DFT results

We ran r²SCAN on the (001) surface of Zr2TcAu [P4/mmm] and found that its CO adsorption energy (r2SCAN) is -3.546 eV.